Computed values

- ilmenite-type CuVO3 [R-3, No. 148], (0001) surface plane, terminated by Cu over 3 O, from the bulk band edges: r2SCAN meta-GGA electron affinity 4.12 eV
- Ni4TiGeO8 [F-43m, No. 216], (100) surface plane, terminated by half a plane of Ni2O4 over Ge, from the bulk band edges: r²SCAN+U electron affinity 4.28 eV
- chalcopyrite InGaP2 [I-42d], (110) surface, ending in P over InGa, from the bulk band edges: r2SCAN meta-GGA electron affinity 3.84 eV
- Sr2Sc2(B2O5)(BO3)2 [P-1], (01-1) surface, ending in Sr over O, from the bulk band edges: HSE06 hybrid DFT electron affinity -0.08 eV
- KCrV2O7 [P2/c], (100) surface, ending in half a plane of K over O, from the bulk band edges: HSE06 hybrid DFT electron affinity 2.17 eV
- La15GdO24 [C2, No. 5], (21-1) surface plane, terminated by 3 O over 3 O and 6 O, from the bulk band edges: HSE06 hybrid DFT electron affinity 1.03 eV
- Cu2GaAlS4 [I-4, No. 82], (102) surface plane, terminated by Cu2GaAlS4 over Cu2GaAlS4, from the bulk band edges: HSE06 hybrid DFT electron affinity 3.55 eV
- Ag5(PO4)Se [P4/nmm], (100) surface, ending in 2 Ag over O, from the bulk band edges: r2SCAN meta-GGA electron affinity 4.51 eV
- K3SbSe3 [P213, No. 198], (100) surface plane, terminated by Se over 2 K, from the bulk band edges: HSE06 hybrid DFT electron affinity 1.57 eV
- orthorhombic BaZn2As2, (100) surface plane, terminated by half a plane of Ba over As, Zn, Zn, As, As, Zn, Zn, As, 2 Ba and As, from the bulk band edges: r2SCAN meta-GGA electron affinity 2.05 eV
- BaZnS2 [Pnma, No. 62], (101) surface plane, terminated by Ba over Zn, from the bulk band edges: HSE06 hybrid DFT electron affinity 2.43 eV
- SrCu4S3 [Cmcm, No. 63], (001) surface plane, terminated by Cu over S, from the bulk band edges: HSE06 hybrid DFT electron affinity 4.88 eV
- Mg2Si5N8 [Cc], (001) surface, ending in Si over Mg, from the bulk band edges: r2SCAN meta-GGA electron affinity 1.91 eV
- PbZr3O8 [I-42m, No. 121], (112) surface plane, terminated by 2 O over 2 O and PbZr3, from the bulk band edges: HSE06 hybrid DFT electron affinity 4.34 eV
- orthorhombic YInO3, (001) surface plane, terminated by 2 O over O, from the bulk band edges: r2SCAN meta-GGA electron affinity 2.70 eV
- Ba2YGaTe5 [Cmc21, No. 36], (010) surface plane, terminated by half a plane of Te over Te, from the bulk band edges: HSE06 hybrid DFT electron affinity 4.69 eV
- LiGaO2 [Pna21, No. 33], (110) surface plane, terminated by LiO over Li, from the bulk band edges: HSE06 hybrid DFT electron affinity 2.92 eV
- Pb6CdTeO10 [C2221, No. 20], (001) surface plane, terminated by Pb over half a plane of O and O, from the bulk band edges: HSE06 hybrid DFT electron affinity 2.75 eV
- Bi4Sb2S9 [C2/c, No. 15], (11-1) surface plane, terminated by half a plane of Bi2S2 over S, from the bulk band edges: r²SCAN+rVV10 electron affinity 3.77 eV
- PbCl2-type CaF2, (001) surface plane, terminated by F over Ca, from the bulk band edges: HSE06 hybrid DFT electron affinity -0.94 eV
- CrVO4-III, (001) surface plane, terminated by half a plane of Cr over O, from the bulk band edges: r²SCAN+U electron affinity 4.09 eV
- La4O4Se2S [Amm2, No. 38], (010) surface plane, terminated by 2 Se (out of La4O4Se2S) over La4O4Se2 (out of La4O4Se2S) and La4O4Se2S, from the bulk band edges: r2SCAN meta-GGA electron affinity 3.81 eV
- HgCdTe2 [R3m], (01-18) surface, ending in HgCdTe2 over HgCdTe2, from the bulk band edges: r²SCAN+rVV10 electron affinity 5.02 eV
- Ga4GeSb2Te [I-42m, No. 121], (001) surface plane, terminated by half a plane of Ga over GeTe, from the bulk band edges: HSE06 hybrid DFT electron affinity 3.74 eV
- KAlTe2 [I4/mcm, No. 140], (110) surface plane, terminated by half a plane of K over Te, from the bulk band edges: HSE06 hybrid DFT electron affinity 1.22 eV
- LaCuS2 [P21/c, No. 14], (001) surface plane, terminated by half a plane of S over Cu, from the bulk band edges: r2SCAN meta-GGA electron affinity 3.45 eV
- chalcopyrite BeGeN2, (101) surface plane, terminated by half a plane of N over Be, from the bulk band edges: HSE06 hybrid DFT electron affinity 2.89 eV
- In2Se2S [I41md, No. 109], (101) surface plane, terminated by half a plane of In over S, from the bulk band edges: r²SCAN+rVV10 electron affinity 4.48 eV
- Rb2PtAs2 [Cmcm, No. 63], (010) surface plane, terminated by Rb over 2 As, from the bulk band edges: HSE06 hybrid DFT (remark: The ionisation energy lies outside the usual range, so it may be wrong) electron affinity 0.67 eV
- BaZn2F6 [P-31m, No. 162], (10-11) surface plane, terminated by F over F and Zn, from the bulk band edges: r2SCAN meta-GGA electron affinity 2.53 eV
- PbBiVO5 [C2/m], (110) surface, ending in Bi over O, from the bulk band edges: r2SCAN meta-GGA electron affinity 2.57 eV
- TiGe2O6 [C2/c, No. 15], (100) surface plane, terminated by O over Ti, from the bulk band edges: r2SCAN meta-GGA electron affinity 4.65 eV